orthorhombic BiHgInS4 [Imma, #74] by r2SCAN+rVV10 → density of states effective mass for electrons 0.34 m₀, effective DOS N_c (T = 300 K) 5e+18 per cm³, splitting between the lowest and second-lowest conduction bands 0.09 eV, hole effective mass m_p* 1.5 m₀, hole density-of-states effective mass 4.8 m₀, N_V (300 K) 2.7e+20 per cm³
cubic PdPtZnGa [F-43m, #216] by DFT-r2SCAN → mean Pd Bader volume 16.1 Å3, mean Pt Bader volume 19.4 Å3, mean Zn Bader volume 10.5 Å3, mean Ga Bader volume 11.2 Å3
Ca2AgGa2 [C2/m] by DFT-r2SCAN → average volume per atom 23.7 A^3/atom
tetragonal TiCo2Pd [P4/mmm, #123] by DFT-r2SCAN → Ti-site V_zz 0.18 ×10²¹ V/m², titanium electric field gradient (EFG) asymmetry parameter 0.00, size of the Ti NMR quadrupolar coupling C_Q 1.07 MHz, highest pure quadrupole resonance frequency of titanium 0.229 MHz, Co-site V_zz 4.50 ×10²¹ V/m², cobalt electric field gradient (EFG) asymmetry parameter 0.09
orthorhombic La2NiB10 [Pbam, #55] by DFT-r2SCAN → La-site V_zz 2.90 ×10²¹ V/m², lanthanum electric field gradient (EFG) asymmetry parameter 0.26, size of the La NMR quadrupolar coupling C_Q 14.4 MHz, highest pure quadrupole resonance frequency of lanthanum 3.07 MHz, Ni-site V_zz -5.16 ×10²¹ V/m², nickel electric field gradient (EFG) asymmetry parameter 0.83
rhombohedral Mg2Pd3As [R-3m, #166] by DFT-r2SCAN (remark: metallic, and in good metals electrons carry most of the heat) → ratio of bulk modulus to shear modulus 2.99, longitudinal sound velocity 4.86 km s⁻¹, S-wave velocity V_S 2.34 km s⁻¹, average elastic wave velocity v_m 2.63 km s⁻¹, Debye temperature 306 K, lower limit of lattice thermal conductivity 0.81 W/(m K)
tetragonal YbPd2As2 [I4/mmm, #139] by DFT-r2SCAN → DOS-weighted average of E − E_F over occupied As 4s states -12.03 eV, As 4p orbital occupancy per atom 3.5, DOS-weighted average of E − E_F over occupied As 4p states -4.43 eV
rhombohedral Mg3ZrRh4 [R-3m, #166] by DFT-r2SCAN → imaginary part of the dielectric constant due to interband transitions at 0.5 eV 27, imaginary part of the dielectric constant due to interband transitions at 0.75 eV 53, imaginary part of the dielectric constant due to interband transitions at 1 eV 23, imaginary part of the dielectric constant due to interband transitions at 1.25 eV 20, imaginary part of the dielectric constant due to interband transitions at 1.5 eV 23, imaginary part of the dielectric constant due to interband transitions at 2 eV 15
orthorhombic Fr2ZrTe3 [Cmcm, #63] by r2SCAN+rVV10 → average volume per atom 45.7 A^3/atom
inverse perovskite Nd3SnN by r2SCAN+rVV10 → N 2p orbital occupancy per atom 4.0, DOS-weighted average of E − E_F over occupied N 2p states -3.48 eV
orthorhombic PbMn3(PO4)3 [Imma, #74] by r2SCAN+U → AFM–PM transition temperature T_N 41 K, mean-field estimate of the ordering temperature 77 K, Θ_CW 46 K, spin wave (SW) bandwidth W_SW 18 meV, spin-wave velocity v_sw (maximum) 0.86 km s⁻¹, magnon velocity (minimum) 0.43 km s⁻¹
monoclinic Sc8ZnC4 [C2/m, #12] by DFT-r2SCAN → N_3d(E_F) of Sc in states/(eV·Sc atom) 0.66, N_3d(E_F) of Zn in states/(eV·Zn atom) 0.005, N_2p(E_F) of C in states/(eV·C atom) 0.049
monoclinic CaGeTe2 [Pm, #6] by r2SCAN+rVV10 → Ca-site V_zz -0.32 ×10²¹ V/m², calcium electric field gradient (EFG) asymmetry parameter 0.84, size of the Ca NMR quadrupolar coupling C_Q 0.314 MHz, highest pure quadrupole resonance frequency of calcium 0.062 MHz, Ge-site V_zz -1.13 ×10²¹ V/m², germanium electric field gradient (EFG) asymmetry parameter 0.71
cubic KBaRhF6 [F-43m, #216] by r2SCAN + spin-orbit coupling → energy separation of the spin-split valence bands 0.00 meV, SOC-induced conduction-band spin splitting 0.00 meV
Ba6Si2Bi [Immm] by DFT-r2SCAN → ρλ along the worst axis 213 ×10⁻¹⁶ Ω m², degree of spin polarization of the current -17 %
monoclinic Ba3ZnSi2 [P2_1/c, #14] by DFT-r2SCAN → dE_g/dP -56.0 meV/GPa, calculated volume deformation potential of the band gap a_V 1.45 eV, calculated logarithmic volume derivative of the minimum direct bandgap 1.23 eV, bulk modulus 25.9 GPa